formula	symmetry	case	functional	remark	result
clean (10-10)-oriented AlN surface	-	N atom (in C2H6N; bonded to 2 C, and to Al of the surface) of reacted SiMe2(NMe2)2 (split into C4H12NSi (on Al and N) and C2H6N (on Al)), adsorbed at a surface density of 1.08 × 10¹⁴ per cm²	r2SCAN ΔSCF on r2SCAN+rVV10 geometries	not checked against measurements; other products may be lower	core-level N 1s binding-energy shift (relative to N bonded to 2 C and Si in gaseous SiMe2(NMe2)2) -1.23 eV; initial-state part of the N 1s shift (relative to N bonded to 2 C and Si in gaseous SiMe2(NMe2)2) 0.04 eV; final-state (screening) part of the N 1s shift (relative to N bonded to 2 C and Si in gaseous SiMe2(NMe2)2) -1.27 eV
OH-covered Ni-terminated δ-Ni2Si(100), indexed with b < a < c	-	surface cell area 1.05 nm²	RPBE//rev-vdW-DF2	not checked against measurements; the surface itself rearranges	mean formation energy per adsorbate (7.6 per nm², against H2O(g) and H2(g)) -0.11 eV; mean formation energy per adsorbate (9.6 per nm², against H2O(g) and H2(g)) -0.03 eV; mean formation energy per adsorbate (11.5 per nm², against H2O(g) and H2(g)) 0.05 eV; mean formation energy per adsorbate (13.4 per nm², against H2O(g) and H2(g)) 0.28 eV
α-cristobalite SiO2(101) slab with single (Q3) silanols at a coverage of 4.9 nm⁻²	-	surface O atom (bonded to Si, and to Si of the adsorbate; 0.1 Å above the adsorbate-free surface's top heavy atom) beside the adsorbed product of the step O-SiH2(NEt2)* + H → O-SiH(NEt2)* + H2 (earlier: SiH2(NEt2)2 binds at O-H and loses NEt2 as HNEt2), adsorbed at a surface density of 0.61 × 10¹⁴ per cm²	r2SCAN ΔSCF on r2SCAN+rVV10 geometries	its lab check passed, but had no case like this; the product may have lower forms	core-level O 1s binding energy (from the vacuum level of the adsorbate-free surface, calibrated to one measured line) 537.79 eV; core-level O 1s binding-energy shift (relative to the substrate's own line) -0.18 eV; initial-state part of the O 1s shift (relative to the substrate's own line) 0.04 eV; final-state (screening) part of the O 1s shift (relative to the substrate's own line) -0.22 eV
orthorhombic Pca2₁ Hf0.5Zr0.5O2	-	ε_biax = -1%, (101) film, one Hf16Zr16O64 SQS, monodomain, axes: 1 long, 3 along P (P = 0 in fluorite)	r2SCAN+rVV10	not checked against measurements	elastic constant C44 97 GPa; elastic constant C55 101 GPa; elastic constant C66 142 GPa
H-passivated Si(001)-(2×1)	-	reaction GaCl3(g) + H* → GaCl2* + HCl(g) (exchange with a surface group; the two bonds swap partners) at a surface Si atom, 2.36 nm² surface cell	transition-state theory on ωB97M-V//r2SCAN+rVV10 with a CCSD(T) cluster correction	not checked against measurements	log10 of the rate of crossing the barrier in s⁻¹ (from the gas at 1 Torr, per free site, 400 °C) -4.0; log10 of the rate of crossing the barrier in s⁻¹ (from the gas at 1 Torr, per free site, 600 °C) -2.5; log10 of the rate of crossing the barrier in s⁻¹ (from the gas at 1 Torr, per free site, 800 °C) -1.5; log10 of the rate of crossing the barrier in s⁻¹ (from the gas at 1 Torr, per free site, 1000 °C) -0.8; log10 of the rate constant of crossing the barrier in s⁻¹ (from the adsorbed state, 400 °C) 2.5; log10 of the rate constant of crossing the barrier in s⁻¹ (from the adsorbed state, 600 °C) 4.9
an isolated pair of neutral Y and Ta atoms	-	lowest electronic state found	scalar-relativistic r2SCAN	-	highest occupied orbital energy (0.8 Å apart) -5.47 eV; highest occupied orbital energy (0.9 Å apart) -4.73 eV; highest occupied orbital energy (1 Å apart) -5.05 eV; highest occupied orbital energy (1.1 Å apart) -4.78 eV; highest occupied orbital energy (1.2 Å apart) -4.05 eV; highest occupied orbital energy (1.3 Å apart) -3.61 eV
amorphous SiOCN with 11% H (modelled as Si40O40N18C10H14)	-	reaction Si-N + HF → Si-F + H-N of one molecule with one Si-N bond, at one 1.72 Å bond picked as typical, with the attacked Si bonded to 2 O and 2 N, and the leaving N to 3 Si at angles of 122° and 127° to the bond	PBE0-D3(BJ) on r2SCAN+rVV10 geometries	the same calculation in r2SCAN+rVV10 missed its lab check on reaction energies; the glass is a bond-switching model; the attacked bond doesn't fully break	reaction energy (from the free gas and the empty glass, negative if favourable) 0.57 eV
reaction AlH2(acac)* → AlH(acac)* + H* on Ni(111)	-	acac: acetylacetonate	r2SCAN+rVV10//rev-vdW-DF2	this method puts whole depositions too far uphill; a bond is so stretched that an adsorbate may be little more than its pieces; a pose with a barely broken bond is lower	reaction energy (each species adsorbed separately) -0.69 eV
(111) face of TiN with a full O adlayer, one-third H-capped, occupying the positions of the missing next N layer	-	C atom (bonded to 3 F and C; one of 2 alike) of intact adsorbed hexafluoroacetylacetone (enol), adsorbed at a surface density of 1.08 × 10¹⁴ per cm²	r2SCAN+rVV10	an idealized termination; a bond of the surface opens	shortest bond length C-F 1.34 Å; longest bond length C-F 1.36 Å; bond length C-C 1.50 Å; height above the adsorbate-free surface's top heavy atom 3.3 Å
aqueous cleavage of the Si-Si bond of Si(OH)-Si under the dimer of a nine-atom cage cut from Si(100) and capped with H (a cluster model of silicon) by F⁻	-	1 M etchant, 3 more waters treated explicitly, associative channel	r2SCAN-D4/SMD//B3LYP-D4	this method missed its lab check	Gibbs energy of the product complex relative to the separated reactants (25 °C) -55.9 kJ/mol
Σ17 (334)[1-10] symmetric tilt grain boundary in bcc W	-	-	LAK + Landauer transport	the same calculation in r2SCAN missed its lab check	specific resistance 1.70 fΩ m²; mean electron reflection probability 55.4 %; Landauer conductance per area 0.3269 ×10¹⁵ S/m²
inward hopping of H atoms at the IrAl(110) surface with Al/Ir termination	-	the most weakly bound atom of an adsorbed layer of 9.8 H atoms/nm² (5 per cell), with the others left on the surface, from its most stable site up to 2.15 Å deep to that 2.15 to 4.3 Å deep, no tunneling	RPBE + harmonic transition-state theory on rescaled rev-vdW-DF2 geometries and vibrations	not checked against measurements	log10 of the rate constant in s⁻¹ (200 °C) 5.3; log10 of the rate constant in s⁻¹ (300 °C) 6.7; log10 of the rate constant in s⁻¹ (400 °C) 7.7
gaseous Ir(acac)(chd)⁺	-	doublet, cation of: (acetylacetonato)(1,3-cyclohexadiene)iridium	ωB97X-D3(BJ)	-	Hirshfeld charge on the Ir atom 0.47 e; Hirshfeld charge on the acetylacetonato ligand 0.08 e; Hirshfeld charge on the 1,3-cyclohexadiene ligand 0.46 e; Hirshfeld spin population on the Ir atom 0.95; Hirshfeld spin population on the acetylacetonato ligand 0.04; Hirshfeld spin population on the 1,3-cyclohexadiene ligand 0.01
CH3CH2OH adsorbed on the Cu(111) surface	-	-	rev-vdW-DF2	-	zero-point energy change on adsorption 0.02 eV; net Bader charge on the adsorbate -0.01 e; work function change on adsorption (one adsorbate per 0.9 nm²) -0.81 eV; highest harmonic wavenumber of the adsorbate 3571 cm-1
amorphous Ga-Zn oxide (Ga:Zn = 1:5)	-	Ga atom (neighbours O at 1.82, 1.83, 1.85 and 1.94 Å; nearest metal Zn at 2.99 Å; 3.6 Å from the defect) at interstitial H (charge +1; as a hydroxyl; nearest metals Zn at 2.6 Å, Zn at 2.7 Å, Zn at 2.8 Å, Zn at 3.0 Å and Zn at 3.0 Å)	r2SCAN meta-GGA	not checked against measurements; a learned potential made the glass; includes a lasting rearrangement of the glass; without the cell's charged background, about 0.2 eV higher per unit of positive charge; with the core hole its sign may differ	initial-state Ga 1s binding-energy shift (relative to its element's mean in the defect-free film) -0.18 eV; initial-state Ga 1s binding-energy shift (relative to the same atom without the defect) -0.30 eV
F atom transfer from adsorbed SiF2 to the Si-terminated Mo3Si(110) surface, leaving SiF*	-	-	rev-vdW-DF2	this method missed its lab check	activation barrier from the adsorbed reactant 0.60 eV; energy of the transition state relative to the gas-phase reactant -1.35 eV
SiO2 on Si0.75Ge0.25(001) strained to Si	-	Si dangling bond (backed by two Si and one Ge, a model of the Pb1 centre) near the interface, 1.0 Å into the Si0.75Ge0.25 from interface 1, total charge 0, reaction: Si-H + H2O → Si-OH + H2	RPBE + transition-state theory with a kT/h prefactor	one path at one site in one model; the products have a lower arrangement; not checked against measurements	log10 of the zero-point-corrected reverse rate per second (at 125 °C) -3.4; log10 of the zero-point-corrected reverse rate per second (at 400 °C) 3.5
polar o-ZrO2 with 3.12% of the cations replaced by Ca and 1.56% of the O sites left vacant as compensation	-	film constrained in plane to the (111) net of the polar phase, biaxially strained by +1%, own lowest-energy orientation, alloy modeled by one Zr31CaO63 SQS	DFT (PBEsol)	not checked against measurements	shortest edge of the pseudocubic cell 5.076 Å; middle edge of the pseudocubic cell 5.104 Å; longest edge of the pseudocubic cell 5.281 Å
rutile TiO2 with 2 Sc for Ti and 1 O vacancy in 8 formula units	-	lowest arrangement found, (101) film clamped to the lattice of SnO2, space group P1	r2SCAN+rVV10	not checked against measurements	share of O in the valence band edge 0.98; share of Ti in the conduction band edge 0.89; share of O in the conduction band edge 0.09
InGaZnO4 (amorphous, low density, 4.75 g/cm³)	-	In atom (with a share of the trapped electrons; neighbours O at 2.10, 2.16, 2.18, 2.20 and 2.57 Å; nearest metal In at 3.04 Å; 1.93 Å from the defect) at an O vacancy (charge 0; the missing O was bonded to 3 In; nearest metals In at 1.8 Å, In at 1.9 Å, In at 2.3 Å, Ga at 3.2 Å and Zn at 3.6 Å)	r2SCAN meta-GGA	not checked against measurements; a learned potential made the glass; with the core hole its sign may differ	initial-state In 1s binding-energy shift (relative to its element's mean in the defect-free film) -0.02 eV; initial-state In 1s binding-energy shift (relative to the same atom without the defect) 0.56 eV
amorphous In-Ga-Zn oxide (In:Ga:Zn = 1:1:4)	-	O atom (bonded to 2 Ga and 1 Zn at 1.82 to 1.92 Å), defect-free, quenched sample 2	r2SCAN with semicore states	such values missed their lab check; a learned potential made the glass	quadrupole coupling C_Q of ¹⁷O 4.65 MHz
CuAl	C2/m	point defect Ni_Cu, Cu site, Wyckoff position 4i, nearest neighbor Al at 2.49 Å, β = 125°	r2SCAN meta-GGA	not checked against measurements	formation energy relative to that of Ni's most stable site (extreme Cu-rich limit, where a native defect costs no energy) 0.05 eV; formation energy relative to that of Ni's most stable site (extreme Al-rich limit, where a native defect costs no energy) 0.05 eV; formation energy relative to that of Ni's most stable site (chemical potentials midway between their two extremes) 0.05 eV
the reaction CH3CHC(C)O* + O* → CH2CHC(C)O* + OH* on Mo(321)	-	-	harmonic transition-state theory on r2SCAN+rVV10//rev-vdW-DF2	the same calculation in rev-vdW-DF2 missed its lab check on barriers	log10 of the forward rate constant in s⁻¹ (200 °C, per site at unit coverages) -2.0; log10 of the forward rate constant in s⁻¹ (300 °C, per site at unit coverages) 0.7; log10 of the forward rate constant in s⁻¹ (400 °C, per site at unit coverages) 2.6; log10 of the backward rate constant in s⁻¹ (300 °C, per site at unit coverages) 0.3
a stack of MoS2, WS2 and WS2 (bottom to top) in AbA BcB AbA stacking	-	sites lettered from the bottom, anions in capitals, strained to a common lattice	HSE06 on r2SCAN+rVV10 geometries	not checked against measurements	calculated band gap 1.40 eV
gas-phase reaction GeH3(vinyl) → GeH2 + C2H4	-	-	r2SCAN-D4//PBE0-D3(BJ)	not checked against measurements	activation enthalpy at 298 K (one step) 212.4 kJ/mol
gas-phase dissociative electron attachment e⁻ + MoCp2Cl2 → MoCp2Cl + Cl⁻	-	-	PBE0-D3(BJ)//ωB97X-D3(BJ)	not checked against measurements	thermochemical threshold energy at 0 K -0.65 eV
reaction (Cp)* → CHCHCHCHCH* on Ni/Si-terminated NiSi(010) (axes b < a < c)	-	-	harmonic transition-state theory on rev-vdW-DF2	this method missed its lab check on barriers; the surface itself rearranges; the barrier may be too low, as DFT didn't follow the whole path	log10 of the backward rate constant in s⁻¹ (300 °C) 5.7
H interstitial in amorphous In-Ga-Zn-O (In:Ga:Zn = 1:3:2)	-	charge -1, H coordinated by 2 Zn (1.68 Å, 1.72 Å), nearest-neighbour O of H at 2.40 Å	r2SCAN meta-GGA	a learned potential made the glass; this method's wavenumbers just missed their lab check	highest harmonic wavenumber of H 1564 cm-1; Bader charge of H -0.45 e
α-Al2O3	-	point defect Y_Al, neutral defects, 1 × 10²⁰ cm⁻³, directionally averaged	PBEsol (partly with r2SCAN force constants) + T-matrix and Boltzmann transport	the same calculation in r2SCAN missed its lab check	lattice thermal conductivity at 300 K (free paths limited by boundaries to 20 nm) 10.4 W/(m K); lattice thermal conductivity at 300 K (free paths limited by boundaries to 100 nm) 15.7 W/(m K); lattice thermal conductivity at 300 K (free paths limited by boundaries to 1000 nm) 22.0 W/(m K)
NH2⁺ formation by elimination of neutral SiH from gas-phase SiH(NH2)⁺	-	-	ωB97M-V//ωB97X-D3(BJ)	not checked against measurements	dissociation energy at 0 K 7.21 eV
bixbyite In2O3	-	nearest-neighbor C_O–Al_In pair, charge +4, C1 symmetry, local vibrational mode: the 5th highest of 7 found about its light atoms, mainly a stretch of O-Al	r2SCAN meta-GGA	further local modes may be missing	share of the mode's kinetic energy (on an O 1.77 Å from the defect's Al, the lower in share of 2 such) 0.02; angle of the motion from a ⟨110⟩ direction (for the defect's Al) 20 degrees
SiF4(ads) → SiF3(ads) + F(ads) on hexagonal MoSi2(10-11) (Si termination)	-	-	rev-vdW-DF2	not checked against measurements	reaction energy (each species adsorbed separately) -0.29 eV